Calculated properties

[transition-state theory on PBEsol] single F atom adsorbed on Ti(0001) (remark: the same calculation in r2SCAN+rVV10 missed its lab check on barriers; the program warned about an electronic state): adatom hop rate per path along the easy diffusion direction at 25 °C = 6.2e+06 s⁻¹, adatom hop rate per path along the easy diffusion direction at 100 °C = 9.7e+07 s⁻¹, adatom hop rate per path along the easy diffusion direction at 250 °C = 2.2e+09 s⁻¹, adatom hop rate per path along the easy diffusion direction at 400 °C = 1.3e+10 s⁻¹
[ωB97X-D3(BJ)] gaseous InF2(OH)⁻, doublet, anion of: difluoro(hydroxo)indium: Hirshfeld charge on In = 0.33 e, Hirshfeld charge q(F) per atom = -0.46 e, Hirshfeld partial charge of the OH fragment = -0.40 e, Hirshfeld spin on In = 0.76, Hirshfeld atomic spin population of each F = 0.07, Hirshfeld ρs(OH ligand) = 0.11
[B2GP-PLYP-D3(BJ)//ωB97X-D3(BJ)] gas-phase dissociative electron attachment e⁻ + TaEtCl4 → TaCl4 + C2H5⁻ (remark: not checked against measurements): thermochemical threshold at 0 K = 2.66 eV
[DFT (r2SCAN)] zircon (O4SiZr), H at an interstitial site, charge +1: q_Bader(O) for one atom 1.0 Å from the defect center = -1.48 e, q_Bader(O) for one atom 1.9 Å from the defect center = -1.50 e, q_Bader(Si) for one atom 2.2 Å from the defect center = 3.18 e, q_Bader(O) for one atom 2.3 Å from the defect center = -1.49 e, avg. Bader charge (2 O sites, 2.4 Å from defect center) = -1.49 e, q_Bader(O) for one atom 2.5 Å from the defect center = -1.49 e
[transition-state theory on r2SCAN+rVV10] amorphous Ta2O5, one N2 molecule, at one cell's bottleneck, in a ring of 5 Ta and 5 O atoms, centred 1.58 Å from the nearest atom of the undisturbed glass, closest contact N to O 2.21 Å (remark: not checked against measurements; a learned potential made the glass; bonds of the glass change; uncertain by an order of magnitude or more; a real film may be far more permeable): log10(P in mol/m/s/Pa) for the given cell, dilute-gas regime, 25 °C = -81.2, log10(P in mol/m/s/Pa) for the given cell, dilute-gas regime, 200 °C = -57.0, log10(P in mol/m/s/Pa) for the given cell, dilute-gas regime, 400 °C = -44.7
[optB88-vdW//r2SCAN+rVV10] clean (111) surface of copper, HfCl4 adsorbed on a full inhibitor layer of 1-octanethiol (bound by OctSH → C8H17S* + ½ H2; 6.1 per nm²), less one molecule per cell,, 1.48 nm² cell (remark: not checked against measurements): molecular E_ads, negative for exothermic adsorption = -0.77 eV
[HSE06 on r2SCAN+rVV10 geometries] freestanding (001)-oriented HfO2 thin film 2 cation layers thick, cut from the ferroelectric orthorhombic Pca2_1 phase, polar axis c, with 1 × (OH⁻ added on the positive face and H⁺ added on the negative face) per 26 Å² cell (remark: not checked against measurements; sensitive to the arrangement of H; the k-mesh can miss a band edge): χ (bulk CBM, P⁺ surface) = 1.59 eV, χ (bulk CBM, P⁻ surface) = 1.29 eV
[r2SCAN ΔSCF on r2SCAN+rVV10 geometries] bare Mo(110), N atom (bonded to H, C and N, and to Mo of the surface) of intact adsorbed benzotriazole, coverage 0.89 per nm² (remark: its lab check passed, but had no case like this): N 1s XPS peak position on a Fermi-referenced binding-energy scale calibrated with one measured line = 400.55 eV
[ωB97X-D3(BJ)] gaseous Mo(NtBu)Cl2, name: (tert-butylimido)dichloromolybdenum: zero-point energy correction = 3.528 eV
[rev-vdW-DF2] Me-amd/Ru(10-15) adlayer system, 1.69 nm² cell, Me-amd: N,N'-dimethylacetamidinate (remark: not checked against measurements): E_f/adsorbate (mean) at 0.6 per nm², gas references CH4, NH3 and H2 = 1.91 eV, E_f/adsorbate (mean) at 1.2 per nm², gas references CH4, NH3 and H2 = 2.13 eV, E_f/adsorbate (mean) at 1.8 per nm², gas references CH4, NH3 and H2 = 2.23 eV, E_f/adsorbate (mean) at 2.4 per nm², gas references CH4, NH3 and H2 = 2.32 eV, E_f/adsorbate (mean) at 3.0 per nm², gas references CH4, NH3 and H2 = 2.47 eV, E_f/adsorbate (mean) at 3.5 per nm², gas references CH4, NH3 and H2 = 2.69 eV
[harmonic transition-state theory on r2SCAN+rVV10//rev-vdW-DF2] formation of CH3CH(CH3)CH3* and TaCl4* from Ta(CH3CH(CH2)CH3)Cl4* and H* on the Al termination of Al3Ta(110) (remark: the same calculation in rev-vdW-DF2 missed its lab check on barriers; a lower minimum lies just before the saddle): log₁₀(k1/s⁻¹), forward step, per site with θ = 1 for each adsorbed reactant, T = 200 °C = 10.4, log₁₀(k1/s⁻¹), forward step, per site with θ = 1 for each adsorbed reactant, T = 300 °C = 10.8, log₁₀(k1/s⁻¹), forward step, per site with θ = 1 for each adsorbed reactant, T = 400 °C = 11.1
[HSE06-D3(BJ)//r2SCAN+rVV10] hydroxylated monoclinic ZrO2(-111) with 4.5 bridging OH nm⁻², reaction O-H* + HfCl4 → O-HfCl3* + HCl at a full inhibitor layer of butanethiol (bound by BuSH + OH* → C4H9S* + H2O; 3.0 per nm²), less one molecule per cell,, 1.33 nm² cell (remark: not checked against measurements): overall energy change of reaction from isolated reactants to isolated products = -1.77 eV
[r2SCAN with half a core hole] amorphous In-Ga-Zn-O (In:Ga:Zn = 4:2:3), O atom (neighbours In at 2.03 Å (which has 6 O), In at 2.07 Å (5 O), In at 2.08 Å (5 O)), defect-free, quenched sample 1, 1 eV broadening, energy scale calibrated to ZnO's measured peak (remark: not checked against measurements; a learned potential made the glass): O K-edge σ_abs at peak 1 of 2 = 1.06 Mb, O K-edge absorption cross section at the 2nd of 2 peaks = 0.83 Mb
[LAK on r2SCAN geometries] underdense amorphous InGaZnO4 of density 5.24 g/cm³, O atom (bonded to 2 Ga and 2 Zn at 1.88 to 2.17 Å), defect-free, quenched sample 3 (remark: such values missed their lab check; a learned potential made the glass): ¹⁷O NMR quadrupolar coupling parameter C_Q = 2.10 MHz
[LAK on r2SCAN geometries] P63mc phase of ZnO incorporating 1.2×10²¹ Ge atoms per cm³ in place of 2.78% of its Zn atoms, periodic array of neutral dopants, at the undoped r2SCAN lattice, no spin-orbit coupling (remark: the same calculation in HSE06 missed its lab check; the Fermi level is uncertain): Fermi energy referenced to the VBM = 2.928 eV, energy upshift ΔE of the fundamental absorption edge = 1.675 eV
[PBE0-D3(BJ)//ωB97X-D3(BJ)] gaseous S(O)H2, name: dihydridooxosulfur: vertical IE = 10.10 eV